Q: What does PET-OMat-S (machine-learned potential) give for hexagonal Ca₃Mg₄ (P6₃/m, #176) (remark: without LO-TO splitting)?
A: The maximum zone-center phonon frequency (no LO-TO splitting) is 198 cm-1.

Task: estimate the PBEsol result for cubic TiMnFePt (F4̄3m, #216) (remark: without LO-TO splitting).
Answer: maximum zone-center phonon frequency (no LO-TO splitting) 255 cm-1

Task: estimate the PBEsol result for CuAuSn (F-43m) (remark: without LO-TO splitting).
Answer: maximum zone-center phonon frequency (no LO-TO splitting) 190 cm-1

Q: What does LDA give for monoclinic ScBiSb₂Se₆ (Cm, #8) (remark: without LO-TO splitting)?
A: The maximum zone-center phonon frequency (no LO-TO splitting) is 244 cm-1.

Q: What does PBEsol give for KSnH (Ama2) (remark: without LO-TO splitting)?
A: The maximum zone-center phonon frequency (no LO-TO splitting) is 1465 cm-1.

Q: What does Stillinger-Weber (force field) give for orthorhombic ordered Cd₀.₆Hg₀.₄S (Imm2, #44) (remark: without LO-TO splitting)?
A: The maximum zone-center phonon frequency (no LO-TO splitting) is 375 cm-1.

Task: estimate the PBEsol result for tetragonal HfCo₂B₂ (I4/mmm, #139) (remark: without LO-TO splitting).
Answer: maximum zone-center phonon frequency (no LO-TO splitting) 587 cm-1

Q: What does PET-OMat-S (machine-learned potential) give for tetragonal AgCuIn₂Te₄ (I4̄2m, #121) (remark: without LO-TO splitting)?
A: The maximum zone-center phonon frequency (no LO-TO splitting) is 164 cm-1.

Q: What does PBEsol give for monoclinic Nb₄Au (C2/m, #12) (remark: without LO-TO splitting)?
A: The maximum zone-center phonon frequency (no LO-TO splitting) is 217 cm-1.

Q: What does rVV10 give for trigonal TeAsCl (P3m1, #156) (remark: without LO-TO splitting)?
A: The maximum zone-center phonon frequency (no LO-TO splitting) is 230 cm-1.

Q: What does PBEsol give for tetragonal Ag₃Cu₇ (P4/mmm, #123) (remark: without LO-TO splitting)?
A: The maximum zone-center phonon frequency (no LO-TO splitting) is 245 cm-1.

Q: What does PET-OMAD-S (machine-learned potential) give for cubic VMo (Fd3̄m, #227) (remark: without LO-TO splitting)?
A: The maximum zone-center phonon frequency (no LO-TO splitting) is 300 cm-1.

Task: estimate the MACE-MPA-0 (machine-learned potential) result for CoAg3Al3 (R3m) (remark: without LO-TO splitting).
Answer: maximum zone-center phonon frequency (no LO-TO splitting) 255 cm-1

Task: estimate the MACE-MPA-0 (machine-learned potential) result for CoNiAs (Pnma) (remark: without LO-TO splitting).
Answer: maximum zone-center phonon frequency (no LO-TO splitting) 300 cm-1

Q: What does MACE-MPA-0 (machine-learned potential) give for tetragonal B₄CO₄ (I4̄, #82) (remark: without LO-TO splitting)?
A: The maximum zone-center phonon frequency (no LO-TO splitting) is 1113 cm-1.

Task: estimate the PET-OMAD-S (machine-learned potential) result for cubic Ca₂Rh₆B (Fm3̄m, #225) (remark: without LO-TO splitting).
Answer: maximum zone-center phonon frequency (no LO-TO splitting) 559 cm-1